Computed values

Within DFT (r2SCAN), an O atom (bonded to 1 In, 1 Ga and 1 Zn at 1.87 to 2.10 Å) in amorphous InGaZnO4 (quenched structure 2, no defects) (remark: such values missed their lab check; a learned potential made the glass) is found to have a NQCC C_Q for ¹⁷O of 3.46 MHz and an electric field gradient asymmetry parameter of 0.22.